{"compound": "Zr3WC4", "space_group": "R-3m", "system": "neutral W vacancy, 32-atom cell, from the pure elements", "method": "PET-MAD-S 1.6 (machine-learned potential)", "formation energy [eV]": 4.13}
{"compound": "ScCr2Te4", "space_group": "C2/m", "system": "(001) surface, 6.1 Å film", "method": "DFT (LDA)", "net magnetization [Bohr magnetons per atom]": 0.25}
{"compound": "TiPd2", "system": "thin film exposing the (001) face, about 9 Å thick, with Pt for the outermost Pd", "method": "DFT-PBEsol", "work function Φ [eV]": 5.05}
{"compound": "V2PdAgS4", "space_group": "#164", "system": "(11-20) surface plane, 6.2 Å film", "method": "PET-OMat-S (machine-learned potential)", "surface energy [J/m²]": 0.89}
{"compound": "Ag3AsS4", "space_group": "#31", "system": "(1 0 0) surface plane, 11.6 Å film", "method": "DFT-r2SCAN", "EA [eV]": 4.49}
{"compound": "CdZn4SeTe4", "space_group": "Cm", "system": "neutral Te vacancy (site 2 of 4), 30-atom cell, from the pure elements", "method": "PET-OMat-S (machine-learned potential)", "formation energy [eV]": 1.76}
{"compound": "fcc Ni", "system": "(1 1 1) surface plane, 18.0 Å film", "experiment": "work function = 5.35 eV (fcc, single crystal, (111) face, photoemission)", "method": "DFT (LDA)", "work function Φ [eV]": 5.48}
{"compound": "FeRh2Co", "space_group": "I-4m2", "system": "(100) surface, 3.6 Å film", "method": "DFT-HSE06", "DOS within ~0.2 eV of EF [states/eV per atom]": 0.472, "spin polarization around the Fermi energy [%]": -42.40, "largest atomic spin magnetic moment [μB]": 3.504}
{"compound": "In3Ga5Al2P6As4", "space_group": "#5", "method": "DFT (LDA)", "CBM effective mass [m_0]": 0.07}
{"compound": "Sn4GeSi7", "space_group": "P1", "method": "DFT-r2SCAN", "remark": "doubtful: the average over energy may be far from the value at the Fermi level itself, and can even change the other way", "DOS within ~0.4 eV of EF [states/eV per atom]": 0.064}
{"compound": "Zr3CP", "space_group": "#63", "method": "DFT-r2SCAN", "DOS within ~0.4 eV of EF [states/eV per atom]": 0.415}
{"compound": "Nb3CN2", "space_group": "Cmc21", "system": "neutral Nb vacancy (next to 1 C and 5 N), 24-atom cell", "method": "DFT-HSE06", "DOS within ~0.4 eV of EF [states/eV per atom]": 0.254}
{"compound": "Zn4S3Te", "space_group": "#38", "system": "neutral missing S atom (site 1 of 2), 32-atom cell, from the pure elements", "method": "DFT-r2SCAN", "formation energy [eV]": 3.42}
{"compound": "NaCl-type RbBr", "system": "I dopant on a Br site, 1 in 16", "method": "DFT-r2SCAN", "ΔE_sub [eV]": 0.55}
{"compound": "WSi2O6", "space_group": "#15", "system": "(0 0 1) surface plane, 4.8 Å film", "method": "TASK", "calculated direct band gap [eV]": 0.711}
{"compound": "In2SbTe", "space_group": "#123", "method": "DFT-r2SCAN", "DOS within ~0.2 eV of EF [states/eV per atom]": 0.304, "Fermi velocity averaged over the Fermi surface [10⁵ m/s]": 10.61}
{"compound": "Ge2SbTe4", "space_group": "#12", "method": "DFT-HSE06", "DOS within ~0.2 eV of EF [states/eV per atom]": 0.362}
{"compound": "InSiTe3", "system": "nanosheet", "method": "DFT-r2SCAN", "VBM depth below vacuum [eV]": 5.51}
{"compound": "CaSn2S5", "space_group": "#59", "system": "nanosheet, 2 layers", "method": "r²SCAN+D3(BJ)", "directionally averaged hole effective mass (harmonic mean) [m_0]": 0.708}
{"compound": "Hf2NbZr3GeSi2", "space_group": "#38", "method": "r²SCAN+rVV10", "calculated bandgap [eV]": 0.00}
{"compound": "BeZn3SeTe3", "space_group": "#8", "system": "neutral missing Se atom, 32-atom cell, from the pure elements", "method": "PET-OMat-S (machine-learned potential)", "formation energy [eV]": 3.32}
{"compound": "Mg4Pt2PdAu", "space_group": "R-3m", "system": "neutral Mg vacancy (14-fold site), 32-atom cell", "method": "TM", "DOS within ~0.4 eV of EF [states/eV per atom]": 0.359}
{"compound": "Ti2TaGe", "space_group": "#123", "method": "DFT-r2SCAN", "cell parameter a [Å]": 3.336, "c-axis lattice parameter [Å]": 5.873, "ρ [g/cm³]": 8.873, "average nearest-neighbour interatomic distance [Å]": 2.762, "shortest interatomic distance [Å]": 2.746}
{"compound": "Nb8Pd", "space_group": "#139", "system": "neutral H interstitial, 27-atom cell, Pd-rich", "method": "DFT-HSE06", "remark": "doubtful: it includes the strain energy of another functional's geometry", "formation energy [eV]": -0.52}